First-principles data

[DFT (PBEsol)] C2 Ge3 Si5 [Cm], phosphorus on the carbon site (site 1 of 2), 1 in every 6 substituted: a-axis length = 6.297 Å, lattice parameter b = 3.633 Å, average of the 4 shortest interatomic distances from the doping site = 2.408 Å, per-atom volume change ΔV/V0 = 4.281 %
[DFT (PBEsol)] Cs2 O3 Pb1 [Cmc2₁], antimony on the lead site, 1 in every 6 substituted (remark: doubtful): energy of substitution = -1.87 eV
[RPBE] Bi5 Sb3 [R3m]: E_f = 0.00 eV per atom
[r2SCAN+D4] Al1 F6 Ga1 [R3̄] (remark: doubtful: it includes the strain energy of another functional's geometry): energy relative to the composition-weighted average of GaF₃ and AlF₃ in their R3̄c forms = 4.779 meV per atom
[r2SCAN+rVV10] WSSe [P-3m1], sheet, 1 layer (remark: doubtful): ionization energy = 5.98 eV
[r2SCAN meta-GGA] WZrSi2, (010) film, about 10 Å thick (on the ordered crystal's own axes), with Ta for the outermost Zr: workfunction = 4.06 eV
[SevenNet-0 (machine-learned potential)] C1 Cr2 N1 Nb2 [P4mm]: Voigt–Reuss–Hill shear modulus = 72.36 GPa, VRH Young's modulus = 198.5 GPa, c11 = 342.0 GPa, c12 = 273.2 GPa, c13 = 191.2 GPa, c33 = 337.2 GPa
[DFT (PBE)] As1 In2 Sb1 [P4̄m2], neutral vacancy on the antimony sublattice, cell size N_atoms = 32: computed E_LUMO − E_HOMO = 0.000 eV
[DFT (PBEsol)] Br7 Cl1 Mg2 Zn2, nanosheet: alloy formation energy referenced to the corresponding MgZnBr₄ and MgZnCl₄ sheets = 4.569 meV per atom
[DFT (PBEsol)] Mg3 S4 Zn1 [Pm3̄m], neutral vacancy on the sulfur sublattice (next to 6 Mg), cell size N_atoms = 32: computed E_LUMO − E_HOMO = 0.000 eV
[WC] Cu, thin film exposing the (001) face, ~14 Å thick (remark: doubtful): density of states within about 0.2 eV of the Fermi energy = 0.315 states/eV per atom
[DFT (PBE)] Ge2 Ni2 Sr1 [I4/mmm], (1 0 0) facet, t_film = 8.4 Å: computed band gap = 0.00 eV; vs measured: bulk Ge2 Ni2 Sr1 (ThCr2Si2 type, I4/mmm): band gap = 0 eV (a metal, no gap)